Calculated properties

With r²SCAN+rVV10, we obtain for P-doped 2H-MoTe₂ (P63/mmc) with 1.56% of Te sites substituted (4.1×10²⁰ cm⁻³) (bulk vdW solid, neutral dopant array, undoped-host lattice parameters from r2SCAN+rVV10, site point group 3m) (remark: not checked against measurements) an average P nearest-neighbor distance of 2.395 Å, a P off-center displacement of 0.45 Å, a supercell magnetic moment per dopant atom of 0.98 μ_B and an average first-shell distance around the replaced atom in the undoped lattice of 2.722 Å.